RPBE//r2SCAN+rVV10 gives the etch step ClF3(g) → ClF (near the surface, with no covalent bond to it) + 2 F (each on 1 Ti), with the surface's O-O formed, and Ti-O parted (ClF3 breaking its Cl-F bond) on clean anatase TiO2(001) (1.28 nm^2 surface supercell) (remark: not checked against measurements; other bonds change too; the surface is metastable, as it has a lower form) an E(product) − E(separated reactants) of -2.42 eV. RPBE//rev-vdW-DF2 predicts that cyclo-C(CH3)CH2CH2CHCH_ads at the Ir(100) surface (remark: the same calculation in rev-vdW-DF2 missed its lab check) has a formation energy w.r.t. CH4(g) + H2(g) of 5.95 eV. r2SCAN+rVV10 gives the ligand transfer F* + SiBr(CH3)3 → Br* + SiF(CH3)3, which hands Br to a top Li atom (originally bonded to 5 F) on (100) surface of LiF (1.18 nm^2 surface supercell) (remark: the product has a lower form) an equilibrium length of the newly formed Br-Li bond in the optimized product structure of 2.47 Å. HSE06//r2SCAN+rVV10 predicts that Cl adsorbed on clean Si(111)-2×2 (adatom and rest-atom structure), 15.6 atoms/nm² (1.53 nm^2 surface supercell) (remark: a rebuilt layer, which a real surface needn't reach; r2SCAN+rVV10 missed its lab check on level shifts) has a vacuum-level shift ΔE_vac from the unmodified surface, with the slab-interior potential as reference of 1.18 eV.